[derived from the RPA on formation and cohesion (on PBEsol's orbitals)] AuCu3-type Tl3Y in No. 221: compound formation energy per thallium atom in the random phase approximation = -0.39 eV
[derived from the RPA on formation and cohesion (on PBEsol's orbitals)] L12 LaTl3 in Pm-3m: compound formation energy per thallium atom in the random phase approximation = -0.53 eV